Within r2SCAN with HSE06 band edges, gold at an interstitial site (Au<sub>i</sub>) in ferroelectric orthorhombic zirconium(IV) oxide (under the most favourable growth conditions for the dopant, Δμ_Au = 0 eV relative to the elemental phase) (remark: a lower state may be missing; not checked against measurements) is found to have an E<sub>form</sub> at the VBM (q = +3) of 0.52 eV, an E<sub>form</sub> at the VBM (q = +2) of 2.26 eV, an E<sub>form</sub> at the VBM (q = +1) of 3.99 eV, an E<sub>form</sub> at the VBM (q = 0) of 7.51 eV and a formation energy with the Fermi level at midgap of 6.74 eV.